Calculated properties

Crystal  Case  Method  Remark  Overall reaction energy per atom removed [eV]
fivefold-coordinated site on ScF₃(100)  reaction Sc* + 3 F* + 3 C2H6(g) → Sc vacancy + Sc(C2H5)3(g) + 3 HF(g) at a top Sc atom (originally bonded to 5 F), 1.62 nm² cell  ωB97M-V//r2SCAN+rVV10  r2SCAN+rVV10 missed its lab check on which materials etch; includes a rearrangement of the surface; the vacancy's form may be peculiar to r2SCAN+rVV10  13.42
LaF₃(0001) slab  reaction La* + 3 F* + 2 CH3CN(g) → La vacancy + LaF3(CH3CN)2(g) at a top La atom (originally bonded to 9 F), 1.33 nm² cell  HSE06-D3(BJ)//r2SCAN+rVV10  not checked against measurements  4.34